We ran r2SCAN+rVV10 on NaNbSe2 (P63/mmc) and found that its energy of formation is -1.21 eV/atom.
When SrRu2O6 (P-31m) is calculated with r2SCAN+rVV10, the energy of formation is -1.69 eV/atom.
We ran DFT (r2SCAN) on Na5CoO4 (C2) and found that its energy of formation is -1.41 eV/atom.
When ReO(PO4) (No. 15) is calculated with DFT (r2SCAN), the energy of formation is -1.98 eV/atom.
When CeOCl (No. 129) is calculated with DFT (r2SCAN), the energy of formation is -3.42 eV/atom. Experimentally, it has a formation enthalpy of -239 kcal/mol, or -3.45 eV/atom (298 K).
We ran DFT (r2SCAN) on LaIr4Pb (F-43m) and found that its energy of formation is -0.27 eV/atom.
When PuCoC2 (No. 38) is calculated with DFT (r2SCAN), the energy of formation is -0.22 eV/atom.
When VMoB4 (No. 11) is calculated with DFT (r2SCAN), the energy of formation is -0.57 eV/atom.
We ran r2SCAN+rVV10 on BaTa2WSe6 (P6322) and found that its energy of formation is -1.14 eV/atom.
When Ag2MoCl4 (No. 124) is calculated with r2SCAN+U+rVV10, the energy of formation is -0.75 eV/atom.
When Ta2BAs (P63/mmc) is calculated with DFT (PBE), the energy of formation is -0.64 eV/atom.
We ran DFT (r2SCAN) on tetragonal NaBH4 (No. 137) and found that its energy of formation is -0.38 eV/atom. Experimentally, NaBH4 (Fm-3m) has a formation enthalpy of -188.6 kJ/mol (298 K).